DFT results

compound & symmetry & case & expt. & functional & theoretical band gap [eV] \\
\hline
SrAl2C2 & P-3m1 & +1% biaxial strain in the (0001) plane & - & M06 & 1.94 \\
Ca$_2$Os$_2$Ge$_2$C & #12 & - & - & HISS & 0.00 \\
La$_4$Sc & #166 & - & - & HSE03 & 0.00 \\
PtS$_2$ & #186 & +1.6% biaxial strain parallel to (0001) & unstrained PtS2 (P-3m1): band gap 0.95 eV & LDA & 0.44 \\